Computed values

CaIn2Se4 (I422, No. 97) by r2SCAN+D3(BJ) → frequency of the lowest Γ-point optical mode (negative values denote imaginary frequencies) 29.60 cm^-1, mean electronic dielectric constant ε∞ 6.737, long-wavelength refractive index n∞ averaged over polarisation directions 2.595, birefringence (ne − no) 0.374